1. HfZr₂Ti₃N₆(100) slab in No. 12, 14.0 Å thick: r²SCAN surface energy per unit area 2.6 J/m2
2. NaZnSb in P4/nmm, (100) surface, 11.0 Å film: GGA-PBEsol surface energy per unit area 0.4 J/m2
3. CaAl₂Ge₂(10-11) slab in No. 164, 6.5 Å thick: GGA-PBEsol (remark: doubtful: it includes the strain energy of another functional's geometry) surface energy per unit area 1.0 J/m2
4. IrPd in P4/mmm, (110) surface, 3.9 Å film: GGA-PBE surface energy per unit area 2.0 J/m2
5. anti-CdI2-type Ti₂O(10-10) slab, 10.3 Å thick: LDA surface energy per unit area 3.1 J/m2
6. Cd2ZnS3 in P3m1, (11-20) surface, 6.1 Å film: GGA-PBE surface energy per unit area 0.4 J/m2
7. CdZn₂S₃(100) slab in No. 119, 5.9 Å thick: PBEsol+D3(BJ) (remark: doubtful: it includes the strain energy of another functional's geometry) surface energy per unit area 0.8 J/m2
8. Hf₂CN(110) slab in No. 123, 4.6 Å thick: r²SCAN (remark: doubtful: it includes the strain energy of another functional's geometry) surface energy per unit area 1.9 J/m2
9. Pb₂SnSe₃(11-20) slab in No. 164, 4.3 Å thick: GGA-PBEsol surface energy per unit area 0.3 J/m2
10. dhcp Pd in P63/mmc, (0001) surface, 4.5 Å film: MEAM (force field) surface energy per unit area 1.4 J/m2 [observed: Pd (fcc, Fm-3m): mean surface energy 2.1 J/m²]
11. alpha-AlH₃(11-20) slab, 11.2 Å thick: GGA-PBE surface energy per unit area 0.6 J/m2
12. PtNiSi₂(010) slab in No. 26, 17.4 Å thick: LDA (remark: doubtful: it includes the strain energy of another functional's geometry) surface energy per unit area 2.6 J/m2
13. ordered AlP₀.₅As₀.₅(110) slab in No. 31, 6.8 Å thick: GGA-PBE (remark: doubtful: it includes the strain energy of another functional's geometry) surface energy per unit area 0.7 J/m2
14. ε-Ti₂N(001) slab in No. 136, 4.5 Å thick: PET-OMAD-S (machine-learned potential) surface energy per unit area 2.7 J/m2
15. ordered W₀.₅Mo₀.₅Si₂(110) slab in No. 67, 5.9 Å thick: GGA-PBE surface energy per unit area 2.4 J/m2
16. MoSiC₂(11-20) slab in No. 186, 7.7 Å thick: MACE-MPA-0 (machine-learned potential) surface energy per unit area 2.1 J/m2
17. MgCd₂O₃(11-20) slab in No. 156, 6.9 Å thick: RPBE (remark: doubtful: it includes the strain energy of another functional's geometry) surface energy per unit area 0.8 J/m2
18. bronze-phase TiO₂(001) slab, 18.8 Å thick: GGA-PBE (remark: doubtful: it includes the strain energy of another functional's geometry) surface energy per unit area 0.3 J/m2 [observed: TiO2 (rutile, P42/mnm): mean surface energy 2.2 J/m² (calorimetry)]
19. YTaO₄(100) slab in No. 119, 6.0 Å thick: GGA-PBE surface energy per unit area 0.8 J/m2
20. C14 TaCr₂(10-10) slab, 4.2 Å thick: PET-OMAD-S (machine-learned potential) surface energy per unit area 3.3 J/m2
21. ferroelectric orthorhombic ZrO₂(100) slab, 13.3 Å thick: GGA-PBEsol (remark: doubtful: it includes the strain energy of another functional's geometry) surface energy per unit area 1.5 J/m2 [observed: ZrO2 (amorphous): mean surface energy 0.7 J/m² (surface enthalpy, derived from experimental data)]
22. TiGeO4 in Cmmm, (010) surface, 16.1 Å film: r²SCAN surface energy per unit area 1.2 J/m2
23. GaPb₂Sn₂(100) slab in No. 13, 12.2 Å thick: LDA (remark: doubtful: it includes the strain energy of another functional's geometry) surface energy per unit area 0.5 J/m2
24. Hf₂CSi(100) slab in No. 31, 8.0 Å thick: r²SCAN (remark: doubtful: it includes the strain energy of another functional's geometry) surface energy per unit area 2.0 J/m2
25. RbC8 in P6/mmm, (10-10) surface, 17.1 Å film: LDA surface energy per unit area 3.0 J/m2
26. AgCu₂Sn(010) slab in No. 11, 6.7 Å thick: GGA-PBE surface energy per unit area 0.7 J/m2
27. PtNiAl₂(100) slab in No. 139, 6.2 Å thick: LDA (remark: doubtful: it includes the strain energy of another functional's geometry) surface energy per unit area 1.8 J/m2
28. clausthalite (PbSe), (110) facet, 11.0 Å thick: GGA-PBE surface energy per unit area 0.4 J/m2
29. B20 CoGe(001) slab in No. 198, 7.0 Å thick: LDA surface energy per unit area 1.7 J/m2
30. Al2GeSiO7 in Cm, (010) surface, 7.8 Å film: rigid-ion Morse (force field) surface energy per unit area 2.4 J/m2
31. NbMo in Cmmm, (010) surface, 9.1 Å film: LDA (remark: doubtful: it includes the strain energy of another functional's geometry) surface energy per unit area 2.8 J/m2
32. ilmenite NiTiO₃(0001) slab, 4.6 Å thick: GGA-PBE surface energy per unit area 1.7 J/m2